According to WC, Mo substituting for Cr in CrAuSe4 (P2/m) (1 in every 4 substituted) (remark: doubtful: it includes the strain energy of another functional's geometry) has an energy of substitution of 0.99 eV. According to HSE06 hybrid DFT, Zn substituting for Cd (site 2 of 3) in ScCd3InO6 (R3m) (1 in every 12 substituted) has an energy of substitution of -0.98 eV. According to HSE06 hybrid DFT, Sn substituting for Hg in CdHgZnS3 (P2_1) (1 in every 6 substituted) (remark: doubtful: it includes the strain energy of another functional's geometry) has an energy of substitution of 0.63 eV. According to optPBE-vdW, As substituting for Bi in bismuth platinate (Fd-3m) (1 in every 8 substituted) (remark: doubtful: it includes the strain energy of another functional's geometry) has an energy of substitution of 1.02 eV. According to HSE06 hybrid DFT, Ru substituting for Ir in TaIr2Cu (I4/mmm) (1 in every 16 substituted) has an energy of substitution of 0.97 eV. At the r2SCAN+rVV10 level, Ge substituting for O in Ca4IrO6 (R-3c) (1 in every 24 substituted) (remark: doubtful: it includes the strain energy of another functional's geometry) shows an energy of substitution of 5.72 eV. At the r2SCAN meta-GGA level, As substituting for N in barium nitride hydride (P-3m1) (1 in every 9 substituted) shows an energy of substitution of -0.10 eV. According to SevenNet-0 (machine-learned potential), Ge substituting for Al (5-fold site) in LaAl3Si (I4mm) (1 in every 15 substituted) has an energy of substitution of -0.03 eV. According to r2SCAN meta-GGA, As substituting for P (site 4 of 4) in RuSi4P4 (P1) (1 in every 24 substituted) has an energy of substitution of 0.51 eV. According to DFT-LDA, Au substituting for Ag (next to 7 Ag and 6 Cu) in Ag5Cu3 (Pmm2) (1 in 20) (remark: doubtful: it includes the strain energy of another functional's geometry) has an energy of substitution of -0.32 eV. According to DFT (PBEsol), B substituting for C (next to 1 Si and 3 Ti) in WTiSi3C5 (P3m1) (1 in 20) (remark: doubtful: the cells may differ in a second way, such as a distortion that only some of them made, so their differences needn't come from the stated change) has an energy of substitution of 1.72 eV. At the DFT (PBEsol) level, Mo substituting for Ta (site 1 of 2) in Ta3Nb4 (I4/mmm) (1 in every 15 substituted) shows an energy of substitution of -0.25 eV. At the r2SCAN meta-GGA level, Al substituting for Si (next to 1 C) in Si6CGe5 (C222) (1 in every 12 substituted) (remark: doubtful) shows an energy of substitution of -0.06 eV. According to rVV10, Br substituting for S (next to 2 Mo and 1 Ta) in Ta2NbMoS8 (Pmm2) (1 in every 16 substituted) has an energy of substitution of -0.08 eV. According to DFT (PBEsol), Ba substituting for K in KLa2TaO6 (R3) (1 in every 4 substituted) has an energy of substitution of -0.65 eV. According to DFT (PBEsol), Sb substituting for Sn in strontium stannate (R-3c) (1 in every 8 substituted) has an energy of substitution of 1.27 eV. At the SCAN+rVV10 level, O substituting for N in Al2NP (P-4m2) (1 in every 8 substituted) (remark: doubtful: it includes the strain energy of another functional's geometry) shows an energy of substitution of -1.97 eV. At the DFT (PBEsol) level, Rh substituting for Co in Hf2Ir2Co2InAl (P-4m2) (1 in every 8 substituted) shows an energy of substitution of -0.87 eV. At the MACE-MPA-0 (machine-learned potential) level, Zn substituting for Ga in ScIrGa (Pnma) (1 in every 8 substituted) shows an energy of substitution of 0.60 eV. According to SOGGA, Ca substituting for Cd in chalcopyrite cadmium tin phosphide (I-42d) (1 in every 8 substituted) (remark: doubtful: it includes the strain energy of another functional's geometry) has an energy of substitution of -0.99 eV. According to PET-OMat-S (machine-learned potential), In substituting for Hg (site 3 of 4) in MgHg4Te5 (Cm) (1 in 12) has an energy of substitution of -0.38 eV. According to HSE06 hybrid DFT, Hg substituting for Cu (site 1 of 2) in Cu3PS4 (Pmn21) (1 in 12) (remark: doubtful: it includes the strain energy of another functional's geometry) has an energy of substitution of 2.11 eV. According to r2SCAN+rVV10, Si substituting for Al (site 2 of 3) in SrGa2Al6 (P4/mmm) (1 in 24) (remark: doubtful) has an energy of substitution of 0.68 eV. According to PET-OMat-S (machine-learned potential), Ru substituting for Ga in rock-salt gallium nitride (Fm-3m) (1 in every 16 substituted) has an energy of substitution of 2.44 eV. At the MS0 level, Hg substituting for Zn in Ag2ZnSiO4 (Pc) (1 in every 4 substituted) (remark: doubtful: it includes the strain energy of another functional's geometry) shows an energy of substitution of 3.02 eV. According to PET-MAD-S 1.6 (machine-learned potential), Bi substituting for Sn (8-fold site) in Hf5Sn4 (P6_3/mcm) (1 in every 16 substituted) has an energy of substitution of 0.76 eV. At the DFT-LDA level, Br substituting for S (site 1 of 3) in HfPt2S3Se3 (P3m1) (1 in every 12 substituted) (remark: doubtful: it includes the strain energy of another functional's geometry) shows an energy of substitution of 0.87 eV. According to SevenNet-0 (machine-learned potential), Re substituting for Al in 2H delafossite silver aluminate (1 in every 8 substituted) has an energy of substitution of 5.38 eV. At the HSE06 hybrid DFT level, As substituting for S (site 2 of 2) in ordered Cd0.5Hg0.5S (Pmc2_1) (1 in every 16 substituted) (remark: doubtful: it includes the strain energy of another functional's geometry) shows an energy of substitution of 2.29 eV. According to SOGGA, Ag substituting for Pt in Sr2CaPt6PdB2 (C2/m) (1 in 18) (remark: doubtful: it includes the strain energy of another functional's geometry) has an energy of substitution of 1.38 eV. According to PET-OMat-S (machine-learned potential), Bi substituting for S (next to 2 Mo and 1 Nb) in NbMo3S3Se5 (Cm) (1 in every 6 substituted) (remark: doubtful: it includes the strain energy of another functional's geometry) has an energy of substitution of 2.10 eV. According to PBEsol+D3(BJ)-ATM, Ga substituting for Au in Au2Cu (I4/mmm) (1 in every 18 substituted) has an energy of substitution of -0.33 eV.